At the DFT-r2SCAN level, Hf-site In near the a-HfO2/a-InGaZn4O7 interface (6.0 Å deep in the a-HfO2 layer measured from interface 2, bonded to 6 O) (remark: one site in one model; involves a charge at which the stack's own anions bond to each other; the same calculation in HSE06 missed its lab check) shows a transition level above valence band of amorphous InGaZn4O7 (+1/-1) of 0.71 eV.
At the r2SCAN on HSE06 geometries level, C on O's site next to Ca on Zr's site in monoclinic ZrO2 in P21/c (charge -1, spin 1/2, on the O site with 3 Zr at a mean 2.09 Å, about C1 symmetry, nucleus: O with 3 Zr at 2.06 to 2.10 Å, 2.77 Å from the atom with the most spin) shows a quadrupole coupling eQVzz/h of ¹⁷O of -0.68 MHz and a net spin on the atom (in its Voronoi cell) of 0.030 electrons.
According to DD-r2SCAN, the carbon–calcium complex (C(O)–Ca(Ga)) in monoclinic Ga2O3 (most stable configuration of each charge state) (remark: the supercell may bias an open shell's anisotropy; not checked against measurements) has a slope of the formation energy with tensile biaxial strain in the (001) plane (charge 0) of -221 meV/% and a slope of the formation energy with tensile strain under uniaxial stress along [100] (charge 0) of -17 meV/%.
According to PBEsol ΔSCF on HSE06 geometries, a Si atom (bonded to 3 O at 1.59 to 1.61 Å and 1 F at 1.63 Å; bonded to the added F; 1.3 Å into the amorphous SiO2 from the interface) at an O vacancy with added 2 F (charge 0; 0.5 Å into the amorphous HfO2 from the interface) in a stack of bilayer of a-HfO2 on top of a-SiO2 (remark: atoms' shifts narrowly missed their lab check; one small model of the interface; includes a wider rearrangement of the stack; the frozen core made Si's shifts 12% too large in test molecules) has a core-level Si 2p binding-energy shift (relative to the same atom without the defect) of 1.16 eV, an initial-state part of the Si 2p shift (relative to the same atom without the defect) of 0.96 eV and a final-state (screening) part of the Si 2p shift (relative to the same atom without the defect) of 0.20 eV.
At the LAK ΔSCF on r2SCAN geometries level, the nearest metal to an H on metal at an O vacancy holding one H (charge +1) in amorphous In-Ga-Zn oxide (In:Ga:Zn = 3:2:1) (remark: not checked against measurements; a learned potential made the glass; without the cell's charged background, about 0.2 eV higher per unit of positive charge; some sites include a lasting rearrangement of the glass) shows a core-level Ga 2p binding-energy shift (relative to its element's mean in the defect-free film, mean over 13 sites where that is Ga) of 0.13 eV, a core-level Ga 2p binding-energy shift (relative to its element's mean in the defect-free film, lowest of 13 sites where that is Ga) of -0.45 eV, a core-level Ga 2p binding-energy shift (relative to its element's mean in the defect-free film, highest of 13 sites where that is Ga) of 0.48 eV, a core-level Ga 2p binding-energy shift (relative to its element's mean in the defect-free film, mean over the 7 sites where it's bonded to 3 O and 1 H) of 0.17 eV, a core-level Ga 2p binding-energy shift (relative to its element's mean in the defect-free film, mean over the 6 sites where it's bonded to 4 O and 1 H) of 0.07 eV and a core-level In 3d binding-energy shift (relative to its element's mean in the defect-free film, mean over 10 sites where that is In) of 0.09 eV.
At the harmonic transition-state theory on optB88-vdW//rev-vdW-DF2 level, the reaction H2O2* → OOH* + H* on Ir(111) precovered with 2.9 PF3 per nm² (1.03 nm² cell) (remark: the same calculation in rev-vdW-DF2 missed its lab check on clean surfaces' barriers; may be too fast, as any rise to the separated fragments isn't counted; a reactant or product has no intact minimum; further bonds break past the saddle) shows a log10 of the forward rate constant in s⁻¹ (200 °C) of 7.1, a log10 of the forward rate constant in s⁻¹ (300 °C) of 8.1 and a log10 of the forward rate constant in s⁻¹ (400 °C) of 8.7.
According to HSE06 ΔSCF on r2SCAN+rVV10 geometries, a Cl atom (bonded to Ti) of intact adsorbed TiCl4 on clean anatase TiO2(101) (adsorption density 0.86 nm⁻²) (remark: not checked against measurements) has a core-level Cl 2p3/2 binding-energy shift (relative to Cl bonded to Ti in gaseous TiCl4) of -2.61 eV.
According to DD-r2SCAN, the silicon–vacancy complex (Si(Ga)–v(In)) in ZnGaInO4 in P2/m (ordered-cation cell, In site, coordination number 6 (O), d_avg = 2.19 Å, M = 1 μB (q = -1), M = 0 μB (q = -2)) has a mass-weighted displacement ΔQ between the charge states (-1/-2) of 3.18 amu^½ Å and a largest displacement of an atom between the charge states (-1/-2) of 0.20 Å.